Computed values

| compound | system | theory | remark | energy change per molecule on reaction of the gas with the uncoated surface (negative if energy is released) [eV] |
|---|---|---|---|---|
| bare Cu(100) | ordered monolayer of the thiol C2H6S (R-SH → RS* + ½ H2, R = ethyl), 4.51 molecules per nm², 2 per cell | r2SCAN+rVV10 on rev-vdW-DF2 geometries | not checked against measurements; without the metal adatoms that real thiolates bind | -1.79 |